DFT results

K2Li13CuSi4O16 (C2/m) | r2SCAN meta-GGA | shear modulus: 40 GPa | Young's modulus: 103 GPa
HfTi2Au6(211) surface (Immm) | r2SCAN meta-GGA | work function: 4.3 eV
TiNbN2 (P4/nmm) | r2SCAN meta-GGA | volume: 10 Å³/atom
Pd3Pb3Bi4(116) surface (I4/m) | r²SCAN+rVV10 | work function: 4.2 eV
Ti6RhGa (F4132) | r2SCAN meta-GGA | net magnetic moment: 0.0 μB/atom
LaPt2Si(114) surface (I41/amd) | r2SCAN meta-GGA | surface energy: 1.2 J/m2
WO3(001) surface (P21/c) | r2SCAN meta-GGA | ionization energy: 8.1 eV
Pb2Ta2O7 (Cmmm) | r²SCAN+rVV10 | density: 10.49 g/cm³ | cohesive energy: 6.26 eV/atom